* CaMgSi₂O₆ (amorphous), reaction Mg-O + NH3 → Mg-NH2 + H-O of one molecule with one Mg-O bond, at one 2.01 Å bond picked for a low transition state, with the attacked Mg bonded to 4 O, and the leaving O to 1 Si, 2 Mg and 1 Ca at angles of 87°, 113° and 126° to the bond, at the transition state: r²SCAN+rVV10 (remark: a learned potential made the glass; other bonds change too) distance between the attacked Mg and the leaving O 3.15 Å, internuclear distance r between the attacked magnesium and the nitrogen of the attacking molecule 2.04 Å, separation between the incoming molecule's N and the transferred H 1.75 Å, distance d(O–H) between the leaving and transferred atoms 0.99 Å